Computed values

| Compound | Case | Functional | Remark | Electric quadrupole coupling constant C_Q of the O-17 nucleus [MHz] | η_Q |
|---|---|---|---|---|---|
| amorphous InGaZnO4 | O atom (bonded to 2 In, 1 Ga and 1 Zn at 1.96 to 2.37 Å), defect-free, quenched sample 5 | r2SCAN | such values missed their lab check; a learned potential made the glass | 2.82 | 0.68 |